Simulation summary

With DFT (PBE), we obtain for Cs2Pt3S2Se2 (Fmm2) (-2% biaxial strain in the (001) plane) a calculated smallest direct gap of 1.417 eV. Calculations on Fe₄LaSi₄Ta (C2/m, monoclinic) with r2SCAN+rVV10 yield a density of states within about 0.2 eV of the Fermi level of 0.704 states/eV per atom. Calculations on Ruddlesden-Popper Sr2SnO4 (I4/mmm) (+2% biaxial strain in the (100) plane, other dimensions held) with PBE+D3 yield a hole mass (harmonic mean over directions) of 1.394 m_e. Calculations on K2TaVO6 (Amm2) (-1.5% biaxial strain in the (001) plane) with PET-OMAD-S (machine-learned potential) yield an energy relative to the unstrained cell of 5.428 meV/atom and a mean in-plane stress, positive in tension of -4.822 GPa. With PET-MAD-S 1.6 (machine-learned potential), we obtain for Ge3C (P-4m2) a volume of 16.9 Å³ per atom. With LDA+U, we obtain for alpha-ferrous sulfate (Cmcm, orthorhombic) a magnetic moment of 0.67 μB per atom. Calculations on Cd₅S₇SeZn₃ (P3m1, trigonal) with HSE06@PBE yield a calculated smallest direct gap of 1.500 eV. Calculations on a 2D sheet of GeS₂Se₂Sn (+2% uniaxial strain along a shortest lattice vector) with HSE06@PBE yield an ionization energy of 6.51 eV. Calculations on N₈Pb₃Si₃ (Pm, monoclinic) with DFT (PBE) yield a volume of 14.3 Å³ per atom. With revPBE, we obtain for β-germanium nitride (P6₃/m, hexagonal) (+2.4% uniaxial strain along [1-100]) a calculated smallest direct gap of 2.119 eV. Calculations on BaIrO₄Sr (I4mm, tetragonal) (+3% shear strain between [110] and [001]) with DFT (PBEsol) yield a density of states within about 0.2 eV of the Fermi level of 0.533 states/eV per atom, an energy relative to the unstrained cell of 2.113 meV/atom and a shear stress of 1.570 GPa. With DFT (PBE), we obtain for As₂In₃Sb (Imm2, orthorhombic) a volume of 32.1 Å³ per atom. With PET-MAD-S 1.6 (machine-learned potential), we obtain for AlAsInSb (Pm, monoclinic) (+2.25% uniaxial strain along [100]) a volume of 29.0 Å³ per atom. Calculations on AlGaN₂ (P3m1, trigonal) with SevenNet-0 (machine-learned potential) yield a volume of 11.2 Å³ per atom. With PET-OMAD-S (machine-learned potential), we obtain for Pd₂Si₄TiZr (Pm, monoclinic) (+1% biaxial strain in the (100) plane) a volume of 15.5 Å³ per atom. With PBE+D3(BJ), we obtain for NbPtSe₂Te₂ (P2/m, monoclinic) a mean distance from the Nb site to its 6 nearest neighbours of 2.664 Å.